Computed values

At the r²SCAN level, CuPt-ordered In₀.₅Ga₀.₅Sb(112̄0) (film 9.1 angstroms in thickness) (remark: doubtful: it includes the strain energy of another functional's geometry) shows a surface energy per unit area of 0.5 J m⁻².

According to r2SCAN+rVV10, MoW₂S₃Se₃ (Cm, no. 8) (remark: doubtful: it includes the strain energy of another functional's geometry) has a formation enthalpy of -0.8 eV per atom.

At the LDA level, Au₂Mn(001) (I4/mmm, no. 139) (film 4.3 angstroms in thickness) shows a DOS near E_F (about ±0.2 eV) of 0.481 states/eV per atom, a spin polarization near the Fermi level of -35.90 % and a largest single-site spin moment (m_max) of 3.973 Bohr magnetons.

According to r²SCAN, marcasite-type ruthenium diantimonide(010) (film 16.7 angstroms in thickness) has a workfunction of 4.8 eV.